First-principles data

Al2GaAs3 in Cmc21 by r2SCAN+rVV10 -> ΔHf -0.5 eV/atom
FeSc3Y3P2 in #38 by LAK -> electronic DOS in a window of about ±0.4 eV centered on the Fermi energy 0.891 states/eV per atom
MoW3SSe7 in #156, neutral antisite Se on the W sublattice (site 2 of 3), 36 atoms per supercell, pure elements as reference by LDA (remark: doubtful: it includes the strain energy of another functional's geometry) -> energy of formation 5.1 eV
LiMgN in Pnma, (001) surface, 7.5 Å film by GGA-PBEsol -> ionization energy 2.8 eV
ZrSiN2O in #9 by GGA-PBE -> CBM effective mass 2.19 m_0
AlCoRu in #63, (001)-oriented surface, d_slab = 4.2 Å by GGA-PBEsol -> work function φ 4.8 eV
niggliite (SnPt), (10-10)-oriented surface, d_slab = 14.3 Å by GGA-PBEsol -> specific surface energy 1.1 J/m²
NbPSe in #71, (100)-oriented surface, d_slab = 5.1 Å by GGA-PBEsol -> specific surface energy 1.4 J/m²